Computed values

K2MgHfS4 (P2/m) by r²SCAN+rVV10 -> ΔE_rxn for S(s) loss 2.74 eV per S atom, relative mass loss Δm/m0 for the first S removal step 7.8 %